Simulation summary

formula, system, method, remark, adsorption energy of the reacted state relative to the gas-phase molecule (negative if exothermic) [eV]
"adsorbed SiF3 on alpha-cristobalite SiO2(101), 4.9 single SiOH/nm²", "coverage 0.61 per nm², reacted: its Si on 1 O, H came loose from the slab, and in the surface 2 O-H bonds opened and 1 O-H bond formed", RPBE-D3//r2SCAN+rVV10, the same calculation in r2SCAN+rVV10 missed its lab check; other products may be lower, -0.62
Me3SiCl on pristine RuAl(110), "coverage 1.00 per nm², reacted: split into SiC2H6 (on Ru), CH3 (on Ru) and Cl (on Al and Ru), 1 Si-C and 1 Si-Cl bonds opened", r2SCAN+rVV10, this method missed its lab check; other products may be lower, -2.15
"HF on the wurtzite ZnO (10-10) surface, bare", "coverage 0.75 per nm², reacted: split into F (on Zn) and H (on O), 1 F-H bond opened", r2SCAN+rVV10, not checked against measurements, -1.55
F2 adsorbed on a freestanding graphene sheet, "coverage 0.77 per nm², reacted: split into 2 × F (on C), 1 F-F bond opened", RPBE-D3//r2SCAN+rVV10, not checked against measurements; other products may be lower, -1.72
H2O2 on clean Si(100)-p(2×2) with buckled dimers, "coverage 0.85 per nm², reacted: split into 2 × OH (on Si), 1 O-O bond opened", ωB97M-V//r2SCAN+rVV10, the same calculation in r2SCAN+rVV10 missed its lab check; other products may be lower, -7.08
CF3COOH adsorbed on Co(0001) precovered with 1 ML H in fcc hollows, "coverage 1.19 per nm², reacted: C2H2O2F3 (with H from the surface, on Co)", rev-vdW-DF2, not checked against measurements; other products may be lower, -0.29
SiH4 over Ru(0001) partly covered by a (2×2) O adlayer of one-quarter monolayer in hcp threefold hollows, "coverage 0.99 per nm², reacted: split into SiH2 (on Ru) and 2 × H (on Ru), 2 Si-H bonds opened", RPBE, not checked against measurements, -1.46
"W(NtBu)2(NMe2)2 adsorbed on bare cubic TaN(100), distorted", "coverage 0.65 per nm², reacted: split into WC10H24N3 (on N and Ta) and C2H6N (on Ta), 1 W-N bond opened", vdW-DF2, "the same calculation in r2SCAN+rVV10 missed its lab check; the clean slab has a lower form in this method; the thin slab distorts; the surface is metastable, as it has a lower form; other products may be lower", -3.46
"N2O adsorbate on a clean NiSi(010) substrate, space group Pnma (No. 62, standard setting), b shortest", "coverage 0.89 per nm², reacted: split into N2 (on Ni) and O (on Si), 1 N-O bond opened", rev-vdW-DF2, "not checked against measurements; the thin slab distorts; the surface is metastable, as it has a lower form; other products may be lower", -4.43
SiHMe3 adsorbed on bare Mo(110), "coverage 0.89 per nm², reacted: split into SiC3H9 (on Mo) and H (on Mo), 1 Si-H bond opened", r2SCAN+rVV10, this method missed its lab check; other products may be lower, -2.18
Fe(CO)5 on the bare copper (111) surface, "coverage 1.14 per nm², reacted: split into FeC4O4 (on Cu) and CO (on Cu), 1 Fe-C bond opened", r2SCAN+rVV10, this method missed its lab check; other products may be lower, -1.85
"SiH3(NMe2) adsorbed on hydroxylated bixbyite In2O3(111), with 3.4 bridging OH per nm²", "coverage 0.56 per nm², reacted: split into SiC2H8N (on O) and H (on O), 1 Si-H bond opened", RPBE-D3//r2SCAN+rVV10, "not checked against measurements; electrons probably enter the slab's conduction band, so it's sensitive to the cell and method; other products may be lower", -1.75
adsorbed WOCl4 on clean anatase-TiO2(101), "coverage 0.86 per nm², reacted: split into WOCl3 (on O and Ti) and Cl (on Ti), 1 W-Cl bond opened", HSE06-D3//r2SCAN+rVV10, not checked against measurements; other products may be lower, -2.08
SiF4 adsorbed on an amorphous Si3N4 surface carrying 4.3 NH2 and 4.3 NH groups per nm², "coverage 0.86 per nm², reacted: split into SiF3 (on N) and F (on Si), 1 Si-F bond opened", rev-vdW-DF2//r2SCAN+rVV10, "not checked against measurements; one small patch, and a learned potential made the glass; the surface is metastable, as it has a lower form; other products may be lower", -1.11
SiMeCl3 adsorbed on amorphous HfO2 with 6.7 OH per nm², "coverage 0.84 per nm², reacted: split into SiCH3Cl2 (on O) and Cl (on Hf), 1 Si-Cl bond opened", r2SCAN+rVV10, "not checked against measurements; one small patch, and a learned potential made the glass; other products may be lower", -2.03
B2H6 adsorbate on a bare β-Ga2O3(010) slab, "coverage 0.73 per nm², reacted: split into B2H5 (on O) and H (on Ga), 1 B-H bond opened", rev-vdW-DF2//r2SCAN+rVV10, "not checked against measurements; the surface is metastable, as it has a lower form; other products may be lower", -2.55
"WCl6 on a (2×2)-O overlayer at fcc hollows on Ir(111), θ_O = 1/4 ML", "coverage 0.98 per nm², reacted: split into WCl5 (on Ir and O) and Cl (on Ir), 1 W-Cl bond opened", r2SCAN+rVV10, not checked against measurements; other products may be lower, -3.83
H2O2 on the fully Si–H terminated 4H-SiC(0001) surface, "coverage 1.02 per nm², reacted: split into OH (with H from the surface, on Si) and OH2 (unbound), 1 O-O and 1 O-H bonds opened and 1 O-H bond formed", r2SCAN+rVV10, not checked against measurements; other products may be lower, -4.99
HCl adsorbate on the W-terminated face of bare WC(0001), "coverage 1.14 per nm², reacted: split into Cl (on W) and H (on W), 1 Cl-H bond opened", RPBE, the same calculation in r2SCAN+rVV10 missed its lab check; other products may be lower, -2.53
adsorbed SOCl2 on the clean (001) surface of C54-TiSi2, "coverage 0.64 per nm², reacted: split into S (on Si and Ti), O (on Si and Ti) and 2 × Cl (on Ti), 1 S-O and 2 S-Cl bonds opened", r2SCAN+rVV10, "not checked against measurements; the thin slab distorts; the surface is metastable, as it has a lower form", -10.04
"NH2 adsorbed on TiN(111), with a full layer of O in the places of the next N, and H on one O in three", "coverage 1.08 per nm², reacted: NH3 (with H from the surface, unbound)", vdW-DF2, not checked against measurements; an idealized termination; other products may be lower, -3.29
"hexafluorobutadiene adsorbed on Si0.5Ge0.5(100)-(2×1), with one H on each dimer atom", "coverage 0.82 per nm², reacted: 1 of its C on 1 Ge, 1 of its C on 1 Si, inserted into a surface bond, and in the surface 1 Ge-Si bond opened", HSE06-D3//r2SCAN+rVV10, not checked against measurements; one random arrangement of the alloy; other products may be lower, -0.87
XeF2 on an AlN(0001) slab with NH2 on three out of four top Al atoms and NH3 on the others, "coverage 1.00 per nm², reacted: split into Xe (unbound), F (unbound) and F (on Al), 2 Xe-F bonds opened", RPBE-D3//r2SCAN+rVV10, not checked against measurements; the slab has an unscreened polarization field; other products may be lower, -4.17
H2S adsorbed on the W(110)(2×1)-O surface with O in threefold hollows at 1/2 ML, "coverage 0.88 per nm², reacted: split into SH (on W) and H (on W), 1 S-H bond opened", vdW-DF2, not checked against measurements; other products may be lower, -1.26